Computed values

crystal  method  result
the gas-phase oxygen transfer IrH(CO)3 + N2O → IrH(O)(CO)3 + N2  ωB97X-D3(BJ)  Hirshfeld stockholder charge of the first reactant's iridium atom -0.10 e; length of the reacting N–O bond in the second reactant 1.18 Å; Mayer's bond order for the reacting nitrogen-oxygen bond in the second-listed reactant 1.74; Hirshfeld charge of the reacting N atom in the second reactant 0.22 e
gas-phase oxidative addition of CH₃OH to IrCl₃ to form IrH(CH₃O)Cl₃  ωB97X-D3(BJ)  Hirshfeld stockholder charge of the first reactant's iridium atom 0.28 e; length of the reacting O–H bond in the second reactant 0.96 Å; Mayer's bond order for the reacting oxygen-hydrogen bond in the second-listed reactant 0.98; Hirshfeld charge on O in the second reactant -0.26 e
the gas-phase oxidative addition IrH(PF3)3 + NH3 → IrH2(NH2)(PF3)3  ωB97X-D3(BJ)  Hirshfeld stockholder charge of the first reactant's iridium atom -0.23 e; length of the reacting N–H bond in the second reactant 1.01 Å; Mayer's bond order for the reacting nitrogen-hydrogen bond in the second-listed reactant 1.00; Hirshfeld charge on N in the second reactant -0.33 e
the gas-phase oxidative addition Ir(EtCp)(CO) + CH3CH2I → Ir(C2H5)(EtCp)I(CO)  ωB97X-D3(BJ)  Hirshfeld stockholder charge of the first reactant's iridium atom 0.02 e; length of the reacting C–I bond in the second reactant 2.13 Å; Mayer's bond order for the reacting carbon-iodine bond in the second-listed reactant 1.03; Hirshfeld charge of the reacting C atom in the second reactant -0.08 e